DFT results

Formula & Space group & Functional & Minimum distance from Si to its nearest neighbors [Å] & Longest Si–neighbour distance in the first coordination sphere [Å] \\
\hline
NiPdSi4Ti2 & Pm & DFT (r2SCAN) & 2.399 & 2.846 \\
C6GeSi3 & Cm & DFT (r2SCAN) & 1.875 & 1.947 \\